Task: estimate the r2SCAN+rVV10 result for monoclinic SrPb5Te6 (C2/m) (ε_biax = +3% in the (010) plane).
Answer: energy relative to the unstrained cell 14.94 meV/atom and mean in-plane stress, positive in tension 2.187 GPa

Task: estimate the r2SCAN result for hexagonal Zr4B2SnGe (P-6m2) (at the lattice parameters of Nb4B2SnGe).
Answer: density of states within about 0.2 eV of the Fermi level 0.380 states/eV per atom